First-principles data

Calculations on Ni5Au3In4 (space group P3m1) with PET-OMat-S (machine-learned potential) yield a lowest ω_opt(Γ) (< 0 if imaginary) of 20.82 cm⁻¹.
Calculations on PbNb2O6 (space group Pmma) with vdW-DF2 (remark: doubtful: it includes the strain energy of another functional's geometry) yield a formation energy of -2.67 eV per atom.
With SevenNet-0 (machine-learned potential), we obtain for Cr2Ru5Rh5 (space group P4mm) (P4mm-ordered, unlike-pair fraction 62%) (remark: without LO-TO splitting) a top zone-centre optical mode of 247 cm⁻¹.
Calculations on UTcC2 (space group Pnma) (shear strain of +1.5% between the [001] and [100] directions) with r²SCAN yield an average nearest-neighbor distance ⟨dNN⟩ of 2.170 Å, a shortest U–neighbor distance in the first coordination shell of 2.356 Å and a maximum distance from U to its first-shell neighbors of 2.494 Å.
With r²SCAN, we obtain for Cr2TaMoC4 (space group Cm) a V/N of 9.7 Å^3/atom.
With r²SCAN-L, we obtain for Gd2CuO4 (space group I4/mmm) (8 GPa) a net magnetization of 1.99 Bohr magnetons per atom.
With HSE06+BSE, we obtain for Na4AlGaF10 (space group C2/m) (shear strain of +1.8% between the [100] and [010] directions) a ground-state direct-exciton binding energy of 2.255 eV, a lowest bright exciton energy of 6.435 eV, an absorption edge at α = 10 μm⁻¹ of 6.320 eV, a R at 589 nm of 2.981 % and a refractive index at 589 nm of 1.417.
Calculations on C8H10N2O6 (space group P1) with HSE06+D3(BJ) yield a theoretical direct gap Eg,dir of 4.525 eV.
Calculations on TaZr4W5 (space group P4/mmm) with PET-MAD-S 1.6 (machine-learned potential) yield a bulk modulus B of 137 GPa.
Calculations on AuAlSe2 (space group I-42d) with PET-MAD-S 1.6 (machine-learned potential) (remark: without LO-TO splitting) yield a top zone-centre optical mode of 346 cm⁻¹.
With DFT-LDA, we obtain for Y2WMoSi2C (space group Cm) (uniaxial strain ∥ [001]: +1%) a density of states N(E) averaged over approximately EF ± 0.2 eV of 0.275 states/eV per atom.
With GGA-PBEsol, we obtain for In2GaAs3 (space group C2/m) (at 2 GPa) a theoretical VBM–CBM gap of 0.00 eV.